At the ωB97X-D3(BJ) level, the transition state of the gas-phase reaction Ru(cyclo[CHCHCHCHN])(EtCp) + Si(NH2)4 → Ru(EtCp)(NH2) + Si(NH2)3(cyclo[NCHCHCHCH]) (singlet path, step 1 of 2; second reactant: a molecular model of an amino group; surface modeled: silicon nitride) shows a Ru–N distance (bond broken in the reaction) of 2.80 Å, a Mayer bond order (MBO) of the Ru–N bond cleaved during the reaction of 0.10, a Si–N distance (bond broken in the reaction) of 1.75 Å, a Mayer bond order (MBO) of the Si–N bond cleaved during the reaction of 1.04, a Ru–N separation for the bond created by the reaction of 2.59 Å and a MBO of the Ru–N bond that forms in the reaction of 0.18.
According to ωB97X-D3(BJ), the gas-phase reaction Ru(cyclo[CHCHCHCHN])(EtCp) + SiH(NH2)3 → RuH(EtCp) + Si(NH2)3(cyclo[NCHCHCHCH]) (second reactant: a molecular model of a hydride on nitride; surface modeled: silicon nitride) has a Ru–N bond distance (reacting bond, first reactant) of 2.18 Å, a Mayer's bond order for the reacting ruthenium-nitrogen bond in the first-listed reactant of 0.42, a net charge on the Ru atom in reactant 1 by Hirshfeld partitioning of 0.31 e, a reacting Si-H bond distance in reactant 2 of 1.49 Å, a BO_Mayer(Si–H) of the reacting bond in reactant 2 of 0.95 and a Hirshfeld (stockholder) charge of silicon in the second reactant of 0.42 e.